Calculated properties

Task: estimate the HSEsol result for a Li_Mg-Li_Mg pair in rock-salt MgO (in its lowest form at each charge) (remark: not checked against measurements).
Answer: relaxation volume in charge state 0 0.7 Å3